## ZrNbCN in P4/mmm, tetragonal
PET-OMAD-S (machine-learned potential) results
elastic constant C44: 105.0 GPa
Poisson's ratio (Hill average): 0.260
longitudinal speed of sound in a polycrystal: 7.727 km/s
transverse speed of sound in a polycrystal: 4.401 km/s
elastic Debye temperature: 646.3 K

## HfSSe in C2/m, monoclinic, at 1.5 GPa
rev-vdW-DF2 results
computed band gap: 0.39 eV

## GeC3 in P-6m2, hexagonal, in the unit cell of SiC3
PBE+D3(BJ)+SOC results
computed band gap: 0.00 eV

## CoS2 in Pa-3, at 4.5 GPa
DFT (PBEsol) results
lattice constant a: 5.333 Å
density: 5.390 g/cm³
mean distance to the nearest neighbour: 2.218 Å
shortest distance from Co to its first shell of neighbours: 2.218 Å
longest distance from Co to its first shell of neighbours: 2.218 Å
change in volume: -3.552 %
lab value: CoS2 (cattierite, Pa-3) at ambient pressure: density = 4.8213 g/cm³ (X-ray density); CoS2 (pyrite, Pa-3) at ambient pressure: a = 5.523 Å

## TiTaN2 in P4/mmm, tetragonal, +0.8% (001) biaxial strain
DFT-LDA results
density of states within about 0.2 eV of the Fermi level: 0.418 states/eV per atom
mean Fermi velocity: 8.778 10⁵ m/s
energy relative to the unstrained cell: 3.241 meV/atom
mean in-plane stress, positive in tension: 6.668 GPa

## B4N3As in P-6m2, hexagonal
WC results
mean electron mass: 0.07 electron masses

## Sr3VO4F in I4/mcm
r2SCAN meta-GGA results
largest spin moment on one atom: 1.740 μB

## Ge3Si5 in Pmm2, orthorhombic, +2% (001) biaxial strain
PBE0 results
remark: doubtful: the step to a band edge, which was taken from another method's bands, may not hold here
computed band gap: 1.32 eV